{"compound": "Lu6CoV5O22(O2)", "space_group": "Imm2", "method": "r²SCAN+U", "net magnetic moment μ [μB/atom]": 0.00}